Computed values

When cobalt chloride (space group No. 164) (at the lattice parameters of CoBr2) is calculated with LDA (VWN), the highest spin moment of any atom is 2.503 μ_B. As measured, unstrained CoCl2 (rhombohedral, R-3m) has an ordered moment of 3.1 μB (for Co, neutron diffraction).
We ran DFT (PBE) on a nanosheet of HfVS4 (at the lattice parameters of HfVSe4) and found that its net spin moment is 0.00 μB per atom.
When ordered Sc0.75Al0.25N (space group No. 215) is calculated with DFT (PBEsol) (remark: without LO-TO splitting), the highest-frequency Γ mode without LO–TO splitting is 626 cm-1.
We ran DFT (PBE) on Zr2HfSnTe8 (space group No. 10) and found that its volume is 33.5 Å^3/atom.
We ran PW91 on ZrNbN2 (space group No. 123) and found that its D(E) averaged from about 0.2 eV below to about 0.2 eV above EF is 0.449 states/eV per atom.
When Mg2ZrTiO6 (space group P4/mmm) is calculated with rSCAN (remark: doubtful: it includes the strain energy of another functional's geometry), the E_form is -2.76 eV/atom.
We ran DFT (PBE) on HfFe5Sn2Ge2 (space group Cm) (+1% biaxial strain in the (100) plane) and found that its D(E) averaged from about 0.2 eV below to about 0.2 eV above EF is 0.694 states/eV per atom, its degree of spin polarisation around EF is -27.92 %, its highest spin moment of any atom is 2.474 μ_B, its elastic strain energy is 2.283 meV atom⁻¹ and its mean in-plane stress (negative in compression) is 2.130 GPa.
We ran DFT (PBEsol) on Cr3Ge2 (space group P-6m2) and found that its theoretical density is 7.422 g cm⁻³, its mean nearest-neighbour distance is 2.329 Å, its lattice parameter a is 4.039 Å, its cell parameter along the c axis is 4.771 Å and its Cr-site bond length averaged over the 11 nearest neighbours is 2.558 Å.